With r²SCAN, we obtain for Nb2MoO6 (space group P21/m, #11) an energy of formation of -2.58 eV per atom.
Calculations on CaCu2AuTc4O12 (space group Immm, #71) with r²SCAN+U yield an energy of formation of -1.57 eV per atom.
With r²SCAN, we obtain for Y2Pt3Ge3 (space group Im-3m) an energy of formation of -0.97 eV per atom.
Calculations on pyrite IrSe2 with r²SCAN+rVV10 yield an energy of formation of -0.30 eV per atom.
Experimentally, Bi2O3 (P21/c) has a formation enthalpy of -574 kJ/mol (monoclinic, 298 K). Calculations on α-Bi2O3 with r²SCAN+rVV10 yield an energy of formation of -1.35 eV per atom.
With r²SCAN+rVV10, we obtain for Zn2GaSbN4 (space group I-4) an energy of formation of -0.22 eV per atom.
Calculations on Ni3Ga2Sb4 (space group P4/mmm, #123) with r²SCAN+rVV10 yield an energy of formation of -0.05 eV per atom.
As measured, SiO2 (C2/c) has a formation enthalpy of -906.9 kJ/mol, or -3.1331 eV/atom (coesite, 298 K). Calculations on coesite (SiO2) (space group C2/c, #15) with r²SCAN yield an energy of formation of -3.01 eV per atom.